Computed values

MS-PBEl run on PbSrBiSbO6 (space group F-43m) finished: volume = 15.6 Å³/atom
r2SCAN meta-GGA run on YSc5SiSe3S2 (space group Cm) finished: lattice constant a = 6.646 Å, lattice constant b = 11.52 Å, lattice constant c = 6.741 Å, density = 4.384 g/cm³, mean distance to the nearest neighbour = 2.655 Å, β of the conventional cell = 109.3 °